## LaBr$_2$F [R3m]
r²SCAN+rVV10 results
electron effective mass: 43.00 m_0

## LaAg$_3$Se$_3$ [R-3]
r²SCAN+rVV10 shifted to the HSE06 gap results
ordinary refractive index at 589 nm: 3.09
index of refraction along c at a wavelength of 589 nm: 3.37

## CaY$_7$ [Fm-3m]
r2SCAN meta-GGA results
remark: metallic, and in good metals electrons carry most of the heat
Pugh's ratio B/G: 1.53
P-wave velocity V$_P$: 4.14 km/s
transverse acoustic velocity: 2.45 km/s
average sound velocity: 2.71 km/s
Debye characteristic temperature: 248 K
minimum lattice thermal conductivity κ$_{min}$: 0.47 W/(m·K)

## Ir$_2$CuSn$_4$ [R-3m], Ir-193 Moessbauer spectrometry
r2SCAN meta-GGA results
isomer shift at Ir nuclei with respect to a metallic Ir absorber: 0.07 mm/s

## Cr$_4$CP$_2$ [P-62m]
r2SCAN meta-GGA results
E$_{form}$: -0.32 eV/atom

## Sc$_6$NbAl$_5$ [Immm]
r2SCAN meta-GGA results
Sc-3d N(E$_F$) per eV per Sc atom: 0.65
Nb-4d N(E$_F$) per eV per Nb atom: 1.33
Al-3p N(E$_F$) per eV per Al atom: 0.25

## CuCrZrS$_4$ [Cm]
r²SCAN shifted to the HSE06 gap results
refractive index for 589 nm light polarised at an angle of 33° to the a-axis: 3.54
n at 589 nm along the indicatrix axis 24° from the crystallographic c axis: 3.75
refractive index along the b axis at 589 nm: 3.77

## InGa$_3$As$_4$ [P-43m]
r²SCAN+rVV10 results
Pugh's ratio B/G: 1.71
P-wave velocity V$_P$: 4.80 km/s
transverse acoustic velocity: 2.75 km/s
average sound velocity: 3.05 km/s
Debye characteristic temperature: 316 K
minimum lattice thermal conductivity κ$_{min}$: 0.69 W/(m·K)